Calculated properties

bare Mo(110) surface, reaction SiMe(NMe2)3 → SiMe(NMe2)2* + NMe2* (SiMe(NMe2)3 = tris(dimethylamino)(methyl)silane), 1.12 nm² cell, gas at 10 Pa
functional: transition-state theory on optB88-vdW//r2SCAN+rVV10
remark: r2SCAN+rVV10 missed its lab check on sticking probabilities; the saddle may be that of another motion
Arrhenius activation energy of the reaction from the adsorbed state (250 °C): 0.03 eV
log10 of the rate constant of the reaction from the adsorbed state in s⁻¹ (250 °C): 12.5
log10 of the reverse rate constant in s⁻¹ (250 °C): -4.6
log10 of the reaction probability per collision (250 °C): 0.0